Computed values

- MoW2Al3O12 (C2/m, No. 12): GGA-PBEsol (remark: doubtful: the cell and its end members may not have kept one structure) enthalpy of mixing ΔH_mix from the Cmmm end members WAlO4 and MoAlO4 -21.72 meV per atom